First-principles data

Within HSE, K$_{3}$NaNb$_{4}$O$_{12}$ [Im$\bar{3}$m, #229] is found to have a volume of 12.5 Å³ per atom. Ti$_{3}$Pt$_{2}$NiSi$_{3}$ [P3m1, #156] (-1% [11$\bar{2}$0] uniaxial strain) was studied in PET-OMat-S (machine-learned potential), where its volume equals 16.2 Å³ per atom. Within r²SCAN, Ba$_{2}$CuCd$_{4}$Al$_{3}$ [P$\bar{4}$m2, #115] is found to have a volume of 25.4 Å³ per atom. BeCd$_{2}$Te$_{3}$ [Cmc2$_{1}$, #36] was studied in r²SCAN, where its volume equals 30.4 Å³ per atom. Within GGA-PBEsol, NiAs-type BaO [P63/mmc] is found to have a volume of 20.1 Å³ per atom. C$_{4}$H$_{12}$F$_{4}$O$_{2}$Se$_{2}$Sn$_{2}$ [P$\bar{1}$, #2] (external pressure of 1 GPa) was studied in PET-OMat-S+D3(BJ) (machine-learned potential), where its volume equals 11.2 Å³ per atom. Pu$_{2}$Pt$_{2}$Pb [P4/mbm, #127] was studied in LDA, where its volume equals 21.4 Å³ per atom. Ag10AlCd [C2/m] was studied in PET-OMAD-S (machine-learned potential), where its volume equals 16.7 Å³ per atom. Within EAM (force field), Co$_{4}$PtPd$_{2}$Ni$_{3}$ [P4mm, #99] is found to have a volume of 12.2 Å³ per atom. In3GaAsSb3 [R3m] (-0.8% biaxial strain in the (10-10) plane) was studied in GGA-PBEsol, where its volume equals 31.2 Å³ per atom. AgAl$_{3}$Bi$_{2}$Se$_{2}$ [P$\bar{4}$m2, #115] (external pressure of 3 GPa) was studied in r²SCAN, where its volume equals 26.8 Å³ per atom. C$_{10}$H$_{10}$O$_{4}$Te$_{2}$ [P$\bar{1}$, #2] was studied in HSE06+D3, where its volume equals 11.6 Å³ per atom. Mg$_{2}$VO$_{3}$ [Immm, #71] (+2% [010] uniaxial strain) was studied in PET-OMat-S+D3(BJ) (machine-learned potential), where its volume equals 9.9 Å³ per atom. Within r²SCAN, Cr$_{2}$ZrS$_{4}$ [C2/m, #12] (ferromagnetic order) is found to have a volume of 18.6 Å³ per atom. V$_{6}$WFe [Amm2, #38] (+0.5% isotropic strain within the (001) plane) was studied in HISS, where its volume equals 13.0 Å³ per atom. Within GGA-PBEsol, Ni4SiGe [Pmn21] is found to have a volume of 11.0 Å³ per atom. Within MACE-MPA-0 (machine-learned potential), SrLaPd$_{2}$As$_{2}$ [Imm2, #44] is found to have a volume of 23.2 Å³ per atom. Within PET-MAD-S 1.6 (machine-learned potential), TaCrW$_{2}$C$_{3}$ [R3m, #160] (external pressure of 3 GPa) is found to have a volume of 10.8 Å³ per atom. WMoRuNi [Pmm2] (-0.8% uniaxial strain along [010]) was studied in AM05, where its volume equals 13.6 Å³ per atom. Co$_{8}$Ag [I4/mmm, #139] was studied in GGA-PBEsol, where its volume equals 11.3 Å³ per atom. Within rVV10, V2ReS3Se3 [Cm] is found to have a volume of 19.2 Å³ per atom. Within GGA-PBEsol, pyrite-type GeN$_{2}$ [Pa$\bar{3}$, #205] (-3% [111] uniaxial strain) is found to have a volume of 8.4 Å³ per atom. Within r²SCAN, WPd$_{2}$Ni$_{2}$ [C2/m, #12] is found to have a volume of 13.2 Å³ per atom. Within revTPSS, InGaMgO4 [R3m] is found to have a volume of 11.8 Å³ per atom. Within MACE-MPA-0+D3(BJ) (machine-learned potential), Ga$_{8}$Se$_{5}$S$_{3}$ [P3m1, #156] (external pressure of 0.5 GPa) is found to have a volume of 23.5 Å³ per atom. LaPtGe$_{2}$Si [I4mm, #107] was studied in HSE, where its volume equals 19.4 Å³ per atom. Al$_{3}$GaNPAs$_{2}$ [Cm, #8] was studied in PET-OMAD-S+D3(BJ) (machine-learned potential), where its volume equals 18.0 Å³ per atom. Within GGA-PBEsol, HfZrNi$_{2}$Au [Cmmm, #65] (+2% isotropic strain within the (001) plane) is found to have a volume of 15.9 Å³ per atom. TlInCuCl$_{2}$Br$_{2}$ [Cmmm, #65] was studied in WC, where its volume equals 25.7 Å³ per atom. Within r²SCAN, ZnAsP [R3m, #160] is found to have a volume of 17.6 Å³ per atom. Within MACE-MPA-0 (machine-learned potential), Ni7PdAl4 [Pm] is found to have a volume of 11.9 Å³ per atom. Within HSE, SrTaH7 [P21/m] (at 12 GPa) is found to have a volume of 8.3 Å³ per atom.